Calculated properties

crystal & symmetry & functional & elastic Debye temperature [K] \\
\hline
InAl$_{2}$P$_{2}$Bi & Cm, monoclinic & PBEsol & 292.7 \\
Y$_{4}$Bi$_{3}$Sb & Cmmm, orthorhombic & HSE06 & 232.6 \\